Computed values

We ran r²SCAN on a (110)-oriented Co2ZnSi surface in #225 (film thickness 7.9 Å) and found that its workfunction is 5.01 eV.
When a neutral native indium interstitial (In_i) in InGa5Al2N8 in #21 (32-site supercell, all Δμ = 0 relative to the elemental phases) is calculated with MS-PBEl (remark: doubtful: it includes the strain energy of another functional's geometry), the E_form is 9.74 eV.
When a substitutional cobalt impurity at the cadmium site (CoCd) in chalcopyrite cadmium tin phosphide (1 in every 8 substituted) is calculated with GGA-PBEsol (remark: doubtful), the net magnetic moment of the simulation cell (spin only) is 0.185 μ_B and the largest on-site spin moment is 0.112 μ_B.
We ran rev-vdW-DF2 on a sheet of GeI2 in P-3m1 (4 layers) and found that its ionization potential (IP) is 5.99 eV.